{"formula": "chlorine substituting for copper at the coincidence interface between Al-terminated θ-CuAl2(001) and N-terminated WC-type TaN(0001)", "case": "solute at its lowest-energy site, one per 1.08 nm², with TaN strained 0.1% and -3.7% to fit a 3:15 surface-cell match at 15° rotation", "xc": "r2SCAN meta-GGA", "remark": "an idealized interface, with no sites tried inside the TaN", "shortest Cl-Cu distance from the solute [Å]": 2.44, "shortest Cl-Al distance from the solute [Å]": 2.59, "shortest Cl-N distance from the solute [Å]": 3.00, "Voronoi volume of the Cl solute [Å³]": 18.7}